crystal	system	functional	remark	net Bader charge per unit area of the lower MoSi$_{2}$ [e/nm²]	net Bader charge per unit area of the Ta [e/nm²]	net areal Bader charge of the upper MoSi$_{2}$ layer [e/nm²]
the C11b MoSi2(110) / 4 atomic planes of bcc Ta(110) / C11b MoSi2(110) junction	listed from the bottom up, matched at 3:7:3 surface cells, strained by up to 2.1%, each crystal's close-packed rows turned from the last one's by 6° then 6°	r2SCAN	an idealized interface	-3.8	7.6	-3.8